Simulation summary

Calculations on Ba2AgN (space group R3m) with AK13 yield a hole effective mass (harmonic mean over directions) of 0.717 mₑ.

With r2SCAN+SOC, we obtain for Ca4PSbBr2 (space group P2/m) a hole effective mass (harmonic mean over directions) of 0.544 mₑ.

Calculations on SrGa2P2 (space group R-3m) with r²SCAN yield a hole effective mass (harmonic mean over directions) of 0.139 mₑ.

With PBEsol+D3, we obtain for CsLiHgSe2 (space group I-4m2) a hole effective mass (harmonic mean over directions) of 0.375 mₑ.

Calculations on CuAgZnTiS4 (space group I-4) with GGA-PBEsol yield a hole effective mass (harmonic mean over directions) of 1.779 mₑ, a Voigt–Reuss–Hill shear modulus of 16.25 GPa, a VRH-averaged elastic modulus E of 45.67 GPa, an elastic constant C11 of 98.76 GPa and an elastic constant C12 of 78.73 GPa.

Calculations on Mn3HgTe4 (space group P1) with GGA-PBEsol (remark: doubtful) yield a hole effective mass (harmonic mean over directions) of 0.986 mₑ.

With r2SCAN+D3(BJ), we obtain for RbNaZnS2 (space group C2/c) a hole effective mass (harmonic mean over directions) of 0.993 mₑ.

With HSE, we obtain for Rb2LuGaBr5Cl (space group P1) (remark: doubtful) a hole effective mass (harmonic mean over directions) of 0.849 mₑ.

With TASK, we obtain for Cs2MoOCl5 (space group I4mm) a hole effective mass (harmonic mean over directions) of 3.976 mₑ and a max. atomic spin moment ms of 0.980 μ_B.

With GGA-PBEsol, we obtain for SrLiBi (space group P6_3/mmc) a hole effective mass (harmonic mean over directions) of 0.094 mₑ, a Voigt–Reuss–Hill shear modulus of 26.51 GPa, a VRH-averaged elastic modulus E of 62.36 GPa, an elastic constant C11 of 75.99 GPa and an elastic constant C12 of 13.19 GPa.

Calculations on Zn2InPN4 (space group I-4) with AM05 (remark: doubtful) yield a hole effective mass (harmonic mean over directions) of 0.970 mₑ.

Calculations on NaRb2TeF (space group P4/mmm) with GGA-PBEsol yield a hole effective mass (harmonic mean over directions) of 0.510 mₑ, a Voigt–Reuss–Hill shear modulus of 12.28 GPa, a VRH-averaged elastic modulus E of 31.18 GPa, an elastic constant C11 of 49.55 GPa and an elastic constant C12 of 3.84 GPa.

With WC, we obtain for Al2WO6 (space group P-31m) a hole effective mass (harmonic mean over directions) of 0.800 mₑ.

Calculations on ZrGeO4 (space group Cmmm) with r²SCAN yield a hole effective mass (harmonic mean over directions) of 1.709 mₑ.

With vdW-DF2, we obtain for Ag2HfBr6 (space group P-31m) (remark: doubtful) a hole effective mass (harmonic mean over directions) of 1.419 mₑ.

With SCAN+rVV10, we obtain for KLi2SeCl (space group I4mm) a hole effective mass (harmonic mean over directions) of 1.427 mₑ.

Calculations on Mg3Zn4S7 (space group R3m) with r2SCAN+D3(BJ) yield a hole effective mass (harmonic mean over directions) of 0.629 mₑ.

With rMGGAC, we obtain for Al3BN2P2 (space group P-4m2) (remark: doubtful) a hole effective mass (harmonic mean over directions) of 0.455 mₑ.

Calculations on Ca4Sn2SeS7 (space group Pm) with GGA-PBEsol yield a hole effective mass (harmonic mean over directions) of 1.000 mₑ, a Voigt–Reuss–Hill shear modulus of 31.05 GPa, a VRH-averaged elastic modulus E of 79.04 GPa, a Γ-point frequency of the computational cell's topmost phonon branch of 319.7 1/cm, a ΔE_mix vs. Pbam Ca2SnS4 and Pbam Ca2SnSe4 of -3.755 meV per atom and a Poisson's ratio (Hill) of 0.273.

With GGA-PBEsol, we obtain for AgZn2BO4 (space group I-42m) a hole effective mass (harmonic mean over directions) of 1.425 mₑ, a Voigt–Reuss–Hill shear modulus of 44.86 GPa, a VRH-averaged elastic modulus E of 123.2 GPa, an elastic constant C11 of 233.6 GPa and an elastic constant C12 of 161.8 GPa.

Calculations on ScIn2YN4 (space group C2/m) with mBJ (remark: doubtful) yield a hole effective mass (harmonic mean over directions) of 0.504 mₑ.

Calculations on Sc2TlO4F (space group C2/m) with r²SCAN yield a hole effective mass (harmonic mean over directions) of 1.438 mₑ, a Voigt–Reuss–Hill shear modulus of 45.52 GPa, a VRH-averaged elastic modulus E of 124.3 GPa, a Poisson's ratio (Hill) of 0.366 and a longitudinal sound velocity vl (polycrystalline) of 5.609 km/s.

Calculations on Ba4Cl3FAt4 (space group I-42m) with r2SCAN+D3(BJ) yield a hole effective mass (harmonic mean over directions) of 0.877 mₑ.

With GGA-PBEsol, we obtain for BaSrPF (space group P4/nmm) a hole effective mass (harmonic mean over directions) of 1.188 mₑ, an elastic constant C11 of 56.90 GPa, an elastic constant C12 of 4.33 GPa, an elastic constant C13 of 30.76 GPa and an elastic constant C33 of 41.88 GPa.

Calculations on Rb2SF4Br2 (space group I4/mmm) with MS2 (remark: doubtful) yield a hole effective mass (harmonic mean over directions) of 0.580 mₑ.

Calculations on Ga2BP3 (space group P3m1) with revTPSS yield a hole effective mass (harmonic mean over directions) of 0.247 mₑ.

Calculations on Sc2In3GaN6 (space group C2/m) with r²SCAN yield a hole effective mass (harmonic mean over directions) of 0.603 mₑ.

With LAK, we obtain for ordered PbSe0.8Te0.2 (space group R-3m) (remark: doubtful) a hole effective mass (harmonic mean over directions) of 0.160 mₑ.

With GGA-PBEsol, we obtain for Ag2AsPN4 (space group I-4) (remark: doubtful) a hole effective mass (harmonic mean over directions) of 1.421 mₑ.

With LDA (VWN), we obtain for Sr2SeH2 (space group I4/mmm) (remark: doubtful) a hole effective mass (harmonic mean over directions) of 0.905 mₑ.

Calculations on Bi3SbSe6 (space group Pm) with r2SCAN+D3(BJ) yield a hole effective mass (harmonic mean over directions) of 0.285 mₑ, a Γ-point frequency of the computational cell's topmost phonon branch of 192.8 1/cm and a ΔE_mix vs. R-3m Bi2Se3 and R-3m Sb2Se3 of 0.722 meV per atom.

With SCAN, we obtain for ZnAlAsS (space group R3m) a hole effective mass (harmonic mean over directions) of 0.299 mₑ.